Q: What does PBEsol on HSE06 geometries give for the magnesium-oxygen pair (Mg$_{Si}$–O$_{N}$) in beta-Si$_{3}$N$_{4}$ (charge 0, spin 1/2, on the N site with 3 Si at a mean 1.74 Å, about C1 symmetry, nucleus: N with 3 Si at 1.74 to 1.76 Å, 2.79 Å from the atom with the most spin)?
A: The ¹⁴N isotropic hyperfine coupling constant is 4.96 MHz, the ¹⁴N dipolar HFCC A$_{dip}$ (A∥ = A$_{iso}$ + 2A_dip) is 4.70 MHz, the ¹⁴N nuclear quadrupole coupling constant is -1.40 MHz and the net spin within the atom's Voronoi cell is 0.089 electrons.